- W-Fe-Pt compound WFePt2 [I4/mmm], (100) slab, 7.5 Å thick film: MS-B86bl work function 5.0 eV